formula, space group, case, theory, remark, result
Mn2HgCdS4, I-42m, -, PBEsol, -, net magnetic moment μ 1.25 μ_B/atom
SrAg2GeS4, Pmn21, +3% biaxial strain in the (100) plane, PET-OMat-S+D3(BJ) (machine-learned potential), doubtful: it relaxed to a cell whose proportions differ from the given one's by over 8%, average volume per atom 24.0 A^3/atom
RuPbBaGe2, I4mm, -, r²SCAN+rVV10, -, formation enthalpy -0.33 eV per atom
VMnIrRh, Pmmm, +4.5% biaxial strain in the (001) plane, LDA, -, strain energy per atom 61.92 meV atom⁻¹; average of the two in-plane principal stresses (tension taken as positive) 16.27 GPa
InScN2, R-3m, -, PBEsol, -, single-crystal elastic constant C13 102.3 GPa; single-crystal elastic constant C33 358.4 GPa; single-crystal elastic constant C44 86.09 GPa; VRH Poisson's ratio 0.263; polycrystalline longitudinal sound velocity 7.230 km/s; polycrystalline transverse sound velocity 4.100 km/s
InCuCo4, F-43m, -, HSE06, -, calculated band-gap energy 0.00 eV
GeBi2Te4, R-3m, -, r²SCAN+rVV10, -, average electron effective mass 0.12 m_0
Sn7Ge5Si2, Cm, -, r2SCAN, -, lattice parameter along the a axis 14.23 Å; lattice parameter b 4.301 Å; cell parameter along the c axis 12.96 Å; calculated density 5.264 g/cm3; nearest-neighbor distance averaged over all atoms 2.544 Å; conventional unit-cell parameter β 95.94 °